HfPt2O6 (space group #162), neutral platinum vacancy (VPt), 27-atom simulation cell / r2SCANh / calculated widest gap in the density of states around E_F: 1.928 eV / calculated energy gap between occupied and unoccupied states: 0.000 eV
K2HgGeSe4 (space group #121) / PET-OMat-S+D3(BJ) (machine-learned potential) / polycrystalline shear modulus in the Voigt-Reuss-Hill approximation: 12.58 GPa / aggregate Young's modulus Y (VRH): 32.22 GPa / second-order elastic constant C11: 40.77 GPa / second-order elastic constant C12: 15.10 GPa / second-order elastic constant C13: 10.83 GPa / second-order elastic constant C33: 69.40 GPa
LaZnSi(11-20) surface (space group #187), 23.0 Å slab / GAM / calculated band-gap energy: 0.00 eV
Ni8Ga2Sb(001) surface (space group #12), 16.4 Å slab / HSEsol / calculated band-gap energy: 0.00 eV
ordered Mg0.5Cd0.5S0.5Te0.25Se0.25 (space group #6) / MACE-MPA-0 (machine-learned potential) / E_f: -0.91 eV per atom
K3TaSe2Po2 (space group #42), tungsten dopant on a tantalum site (WTa), 1 out of 4 / DFT (r2SCAN) / lattice constant a: 11.16 Å / cell parameter along the b axis: 12.45 Å / lattice constant c: 8.700 Å / mean distance between the dopant and its 2 nearest neighbours: 2.338 Å / volumetric strain based on volume per atom: -0.431 %
IrPd2Sn4 (space group R-3m), (10-11) surface, 10.8 Å film / DFT-PBEsol / WF: 4.32 eV
Ba3UFeSe6 (space group #167) / DFT-PBEsol (remark: not the ground state) / lattice constant a: 12.34 Å / lattice constant c: 13.59 Å [experiment: a = 12.484, c = 13.926 Å (K4CdCl6 type)]
TiMo2NbSe8 (space group #25), neutral titanium antisite on the molybdenum site (TiMo) (site 2 of 2), 24-atom simulation cell / DFT (LDA) / D(E) averaged from about 0.4 eV below to about 0.4 eV above E_F: 0.642 states/eV per atom
SrMgPd(100) surface (space group #62), 15.0 Å slab / DFT (r2SCAN) / ⟨d_NN⟩: 2.858 Å / height difference between the highest and lowest nuclei in the film: 14.21 Å / minimum atomic pair distance r_min: 2.547 Å
WAl5 (space group #182), arsenic dopant on an aluminum site (AsAl) (site 2 of 3), 1 out of 40 / hybrid DFT (HSE06) / D(E) averaged from about 0.4 eV below to about 0.4 eV above E_F: 0.186 states/eV per atom
ordered Hg0.25Zn0.75S0.75Se0.25 (space group #160) / BEEF-vdW / CBM effective mass: 0.11 m0